Calculated properties

hybrid DFT (HSE06) predicts that AgIn (space group P21/m) has a calculated energy gap of 0.00 eV. MACE-MPA-0 (machine-learned potential) gives Co2ZnSn (space group I4/mmm) a V/N of 13.4 Å³ per atom. optB88-vdW predicts that LaAg3In2 (space group Cmmm) has a V/N of 23.3 Å³ per atom. hybrid DFT (HSE06) predicts that tetragonal LuZr4 (space group I4/m) has a V/N of 24.4 Å³ per atom. DFT (PBEsol) gives K2Na2SSe (space group P4mm) a highest phonon frequency at q = 0 for the cell used in the calculation of 234.4 cm⁻¹. MS-PBEl gives rhombohedral Mg3Cd4S5Se2 (space group R3m) a calculated energy gap of 2.01 eV. DFT (PBEsol) gives triclinic AgAl5 (space group P1) (remark: doubtful) an electronic DOS in a window of about ±0.2 eV centered on the Fermi energy of 0.373 states/eV per atom. revTPSS gives VMo2N3 (space group R32) a V/N of 9.6 Å³ per atom. DFT (r2SCAN) gives orthorhombic NbGa (space group Cmcm) a V/N of 16.5 Å³ per atom. DFT (r2SCAN) predicts that monoclinic Na2CdSnSe2S2 (space group C2) has a total (electronic + ionic) dielectric constant of 7.7. DFT (r2SCAN) predicts that beta-silicon nitride (-2.25% [11-20] uniaxial strain, lateral dimensions fixed) has a total (electronic + ionic) dielectric constant of 7.7. Experiment gives unstrained Si3N4 (P63/m) a static permittivity of 7.9 (ceramic, hot-pressed, at 10 GHz). DFT (PBEsol) gives Mg5ZnTe6 (space group P-31m) (-1% uniaxial strain along [0001]) a ΔE vs. the undeformed cell of 0.646 meV atom⁻¹ and an applied uniaxial stress (σ > 0 for tension) of -0.817 GPa.